Calculated properties

cuprite (red copper oxide), substitutional sodium impurity at the copper site next to a hydrogen interstitial defect (Na_Cu–H_i), charge +1, atom: Cu with 2 O at 1.98 to 1.99 Å and 2 Cu at 2.37 to 2.58 Å, 2.6 Å from the defect
functional: r2SCAN
ground-state partial charge on copper from Bader analysis: 0.46 e
shift in the QTAIM atomic charge of Cu from its value in the defect-free crystal: -0.09 e

copper interstitial in amorphous Ga2O3, net charge +1, mean of the cells
functional: r2SCAN
remark: a learned potential made the glass
Bader charge of copper (Cu) at the saddle point of the diffusion hop: 0.67 e
net spin moment at the transition state of migration: 0.0 Bohr magnetons
closest-atom distance from Cu in the transition-state configuration for migration: 1.98 Å
strain energy of the glass at the transition state of migration: 1.14 eV